r²SCAN run on barium lanthanum silver oxide BaLaAgO3 (P21/m) finished: elastic stiffness C46 = -0.2 GPa